Compound & Case & Method & r(Ni–N_amine) [Å] & Minimum Ni–O(H2O) bond distance [Å] & Longest Ni–O(aqua) distance [Å] \\
\hline
aqueous [Ni(C4H13N3)(H2O)3]²⁺ & octahedral, triplet, ligand bound by 3 amine N; ligand, in any protonation state: diethylenetriamine & B3LYP-D4/C-PCM with no outer waters & 2.093 & 2.132 & 2.160 \\
[Ni(NH$_2$OH)$_2$(H$_2$O)$_4$]2+ cation in aqueous media & octahedral, triplet, ligand bound by 2 amine N, protonated at O on N ×2; ligand, in any protonation state: hydroxylamine & B3LYP-D4/C-PCM with no outer waters & 2.093 & 2.106 & 2.112 \\